Calculated properties

Crystal	System	Theory	Remark	Si-F distance at the transition state (a bond that the reaction forms) [Å]	N-H distance at the transition state (a bond that the reaction forms) [Å]	F-H distance at the transition state (a bond that the reaction breaks) [Å]	Si-N distance at the transition state (a bond that the reaction breaks) [Å]	Lower bound on the transition state's imaginary frequency [cm-1]
(101) surface of α-cristobalite SiO2 with a single-silanol density of 4.9 nm⁻²	etch step (*NH)SiF3 + HF(g) → *NH2 + SiF4(g) (HF breaking the last Si-N back bond), cell area 1.63 nm²	r2SCAN+rVV10	the reference surface relaxed to a lower form; the saddle covers only part of the step	2.28	1.19	1.26	1.78	572